Computed values

* gas-phase reaction Sn(CH3)2(NH2)2 + NH3 → Sn(CH3)(NH2)3 + CH4: ωB97X-D3(BJ) d(Sn-C) for the reacting bond of reactant 1 2.12 Å, Mayer bond index for the Sn-C bond that reacts in the first reactant 1.06, Sn Hirshfeld charge (first reactant) 0.60 e, bond distance d(H–N) (reactant 2, reacting bond) 1.01 Å, Mayer bond order (MBO) of the reactive H–N bond in the second reactant 1.00